When TiMo₂PtS₈ (titanium molybdenum platinum sulfide) in P3m1, #156 is calculated with r2SCAN+rVV10 (remark: doubtful), the density of electronic states g(E) within roughly 0.4 eV on either side of the Fermi level is 0.301 states/eV per atom.
We ran RPBE on Heusler MnRu₂Si and found that its magnetization M is 0.75 Bohr magnetons per atom.
When hafnium orthosilicate in F4̄3m, #216 (-2.25% equibiaxial strain in (001), other strain components zero) is calculated with DFT (PBE), the computed minimum direct band gap is 4.837 eV.
When W₄Se₇Te in P3m1, #156 (ε_biax = -1.5% in the (0001) plane) is calculated with SevenNet-0+D3(BJ) (machine-learned potential), the strain-induced change in total energy is 6.157 meV per atom and the avg. in-plane stress (+ = tension) is -3.239 GPa.
When TaNbC₂ (tantalum niobium carbide) in P6̄m2, #187 is calculated with MACE-MPA-0 (machine-learned potential), the K0 is 285 GPa.
We ran rev-vdW-DF2 on BaSnF4 in P4/nmm and found that its formation energy from the elements is -3.23 eV/atom.
When a sheet of GeSSe is calculated with HSE06+D3(BJ), the computed minimum direct band gap is 1.433 eV.
We ran DFT (PBEsol) on vanadium(V) oxide in I4/mmm, #139 (external pressure of 8 GPa) and found that its density of electronic states g(E) within roughly 0.2 eV on either side of the Fermi level is 0.282 states/eV per atom.
We ran DFT (PBEsol) on an isolated sheet of platinum(IV) sulfide and found that its computed VBM–CBM gap is 1.75 eV.
We ran rev-vdW-DF2 on In₂Al₄N₅As in P3m1, #156 and found that its density of electronic states g(E) within roughly 0.4 eV on either side of the Fermi level is 0.120 states/eV per atom.
When La4Si3O12 in R-3 is calculated with DFT (PBE) (remark: doubtful: the result may have an error that comes from the set-up or the analysis), the electron band mass is 0.66 m_0.
We ran rev-vdW-DF2 on B2O3 in R-3c (+3% biaxial strain in the (0001) plane) (remark: doubtful) and found that its harmonic mean of the directional hole effective masses is 2.084 m_0.
When Ni₂AlAs (nickel aluminum arsenide) in Pmn2₁, #31 (ε_biax = -0.8% in the (001) plane) is calculated with DFT (PBE), the cell length a is 3.483 Å, the lattice parameter b is 5.350 Å, the unit-cell parameter c is 5.785 Å, the calculated density is 6.756 g/cc, the mean nearest-neighbour distance is 2.363 Å and the minimum first-shell coordination distance d_min of Al is 2.386 Å.
We ran MACE-MPA-0 (machine-learned potential) on La2ScAlO6 in R-3 (remark: without LO-TO splitting) and found that its top zone-centre optical mode is 678 cm⁻¹.
When Cs₂AuMnCl₆ (cesium gold manganese chloride) in P3̄m1, #164 (external pressure of 2 GPa) is calculated with DFT (PBEsol), the density of electronic states g(E) within roughly 0.2 eV on either side of the Fermi level is 0.476 states/eV per atom, the spin polarisation near the Fermi level is 59.18 % and the maximum local spin moment is 4.190 μ_B.
When Si₂GeSn in P3m1, #156 (under uniaxial strain of -1.5% in the [112̄0] direction) is calculated with DFT (PBE), the density of electronic states g(E) within roughly 0.2 eV on either side of the Fermi level is 0.060 states/eV per atom.
When ZnCd₃O₄ (zinc cadmium oxide) in P4̄3m, #215 (+1% equibiaxial strain in (111), other strain components zero) is calculated with DFT (PBE), the strain-induced change in total energy is 1.864 meV per atom.
We ran DFT (PBEsol) on Sr₂MnS₄ (strontium manganese sulfide) in I4/mmm, #139 (ε_biax = +2.4% in the (001) plane) and found that its cell length a is 4.646 Å, its unit-cell parameter c is 14.52 Å, its calculated density is 3.798 g/cc, its mean nearest-neighbour distance is 2.492 Å, its minimum first-shell coordination distance d_min of Sr is 2.891 Å and its largest Sr–ligand distance in the first coordination shell is 3.301 Å.
When CoPd₂Ni intermetallic in Cmmm, #65 is calculated with DFT (PBEsol), the magnetization M is 0.84 Bohr magnetons per atom.
When ZrGeSiN₄ in Cm, #8 is calculated with PET-OMat-S+D3(BJ) (machine-learned potential), the formation energy from the elements is -0.76 eV/atom.
When GeSiN₂ in Ima2, #46 (external pressure of 2.5 GPa) is calculated with DFT (PBE), the calculated density is 4.652 g/cc, the mean nearest-neighbour distance is 1.824 Å and the average of the 4 shortest interatomic distances from the Ge site is 2.250 Å.
When Ba₂ZrSnO₆ (barium zirconium tin oxide) in P4/mmm, #123 is calculated with SevenNet-l3i5 (machine-learned potential), the wavenumber of the lowest-lying optical phonon at the Brillouin zone centre (negative if imaginary) is 79.26 cm⁻¹.
We ran PBE+D3(BJ) on zirconium diselenide in P3̄m1, #164 and found that its V/N is 24.3 Å3/atom.
When Mg₄SeTe₃ in P4̄m2, #115 (ε_biax = +1.5% in the (100) plane) is calculated with MACE-MPA-0 (machine-learned potential) (remark: without LO-TO splitting), the top zone-centre optical mode is 272 cm⁻¹.